Computed values

| Crystal | Space group | Case | Theory | Remark | Result |
|---|---|---|---|---|---|
| the aqueous cleavage of the In-P bond of In(OH)2(H2O)-PH2 (a cluster model of InP) by HF | - | 3 further explicit waters, etchant at 1 mol/L, a path on which the metal first binds the new group | DLPNO-CCSD(T)/CBS//B3LYP-D4 plus ωB97M-V/SMD solvation | this method missed its lab check; includes the metal's uptake of water; the metal may hold too few waters | ΔG(separated reactants → reactant complex) at 25 °C -9.9 kJ mol⁻¹; G(TS1) − G(separated reactants) for H transfer at 25 °C 57.5 kJ mol⁻¹; Gibbs energy of the first intermediate relative to the separated reactants (with the bond whole and no new group other than water on the metal, 25 °C) 16.4 kJ/mol; ΔG(IM2) relative to isolated reactants (bond unbroken, new metal-bound group other than H₂O, T = 25 °C) 4.4 kJ mol⁻¹; G(TS3, In-P breaking) − ΣG(isolated reactants) at 25 °C 11.5 kJ mol⁻¹; free energy of the product complex with respect to the isolated reactants at 25 °C 0.8 kJ mol⁻¹ |
| a 5-layer stack of MoS2 in AbA CaC AbA BaB AbA stacking | - | sites lettered from the bottom, anions in capitals | DFT (LDA) | not checked against measurements; the LDA lacks long-range dispersion | binding energy per interface between layers 12.72 meV/Å² |
| isolated Cu adatom on Ta(110) with 25% Au in the top layer | - | - | r²SCAN+rVV10 | the added element's arrangement is assumed | energy change for site exchange with a surface atom -0.155 eV |
| trigonal silica | P3$_{1}$21, trigonal | α-quartz structure, in shear on (01-11) along [2-1-10], other stresses relaxed | DFT (r2SCAN) | the indices depend on the axes' setting, which may be turned 180° about c from the usual one | minimum Si–O distance at maximum stress among atoms that are neighbors in the unstrained crystal 1.59 Å; longest Si-O distance at maximum stress among pairs that are neighbours in the undeformed lattice 1.67 Å |
| hydroxylated α-Al2O3(0001), with 15.3 bridging OH per nm² | - | band of the O-H stretch of hydrogen-bonded OH bonded to two Al (the 4th highest in wavenumber of 4 such; one mode per cell) at the reacting site before the step O-H* + O-MoF5* → (O)2MoF4* + HF (earlier: MoF6 binds at O-H and loses F as HF), 1.4 nm² cell | DFT-PBEsol | not checked against measurements; rough, from few k-points | in-plane IR intensity per cell (x + y) 740 km/mol |
| H-terminated Si(100)-(2×1) (one H per dimer atom) | - | etch step (*Si)2(*SiH)SiH + H(g) → (*Si)(*SiH)SiH2 + *Si (H• breaking the Si-Si back bond; doped with P; P in place of a subsurface Si, two bonds from the site), 1.18 nm² cell | r²SCAN+rVV10 | for very heavy doping, and the dopant's effect is uncertain by about 0.1 eV | dipole change Δμ per cell along the outward surface normal (adsorbed-product state minus starting surface) -0.20 e Å |
| planar-constrained hexagonal h-GaN with 16.7% of the cations replaced by Gd | - | stress-free, one quasi-random Ga40Gd8N48 cell | HSE06 on r²SCAN+rVV10 geometries | not checked against measurements | energy referenced to the wurtzite polymorph 377.5 meV per formula unit |
| intermediate in the aqueous cleavage of the Si-Si bond of Si(SiH3)F2-SiH3 (a cluster model of silicon) by two HF | - | 3 further explicit waters, etchant at 1 mol/L, its parts already together, associative path; at this point: adduct | ωB97M-V/SMD//B3LYP-D4 | - | Wiberg bond index (WBI) for the Si-Si bond to the departing group 0.93; net atomic charge of the silicon centre from intrinsic atomic orbitals 1.18 e; IAO charge q(Si) of the leaving atom 0.33 e |
| (100)-oriented orthorhombic Hf$_{0.5}$Zr$_{0.5}$O$_{2}$ on amorphous SiO$_{2}$ | - | O atom (bonded to 2 Zr at 2.04 to 2.17 Å and 1 Hf at 2.15 Å; 2.4 Å from the defect's centre; 1.9 Å into the orthorhombic Hf0.5Zr0.5O2 from the interface) at interstitial H (charge -1; 0.4 Å into the amorphous SiO2 from the interface) in a stack | hybrid DFT (HSE06) | one small model of the interface; the alloy is an ordered stand-in | net charge on O from ground-state IAO population analysis -0.80 e |
| m-hafnium oxide | - | complex of an In atom occupying a Hf lattice site and an O vacancy defect (In$_{Hf}$–Vac$_{O}$), charge -2, spin 1/2, on the O site with 3 Hf at a mean 2.08 Å, about C1 symmetry, nucleus: Hf with 7 O at 2.05 to 2.23 Å, 3.42 Å from the atom with the most spin | PBEsol on HSE06 geometries | - | local spin population from Voronoi analysis 0.018 electrons |
| Al(CH$_{3}$CH(CH$_{2}$)CH$_{3}$)3* + Ta(CH$_{3}$)$_{3}$Cl$_{2}$* → Al(CH$_{3}$CH(CH$_{2}$)CH$_{3}$)3Cl* + Ta(CH$_{3}$)$_{3}$Cl* on the Al-terminated Al$_{3}$Ta(110) surface | - | - | optB88-vdW//rev-vdW-DF2 | this method puts whole depositions too far uphill; an adsorbed state has a lower form, perhaps behind a barrier | reaction energy with each species adsorbed separately -1.93 eV |
| reaction GaH(NH$_{2}$)$_{2}$(g) + e⁻ → GaH(NH$_{2}$)(g) + NH$_{2}$⁻(g) | - | - | ωB97M-V//ωB97X-D3(BJ) | not checked against measurements | 0 K thermochemical limit for the reaction 3.20 eV |